We ran HSEsol on Ti3Zn2Ga (space group #123) (remark: without LO-TO splitting) and found that its top optical phonon is 260 cm-1.